| Crystal | Space group | Method | Remark | Mixing enthalpy with respect to I-4 AgAlSnTe4 and I-4 AgAlSnS4 [meV/atom] |
|---|---|---|---|---|
| triclinic AgAlSnTeS3 | #1 | LDA | doubtful: it includes the strain energy of another functional's geometry | 11.52 |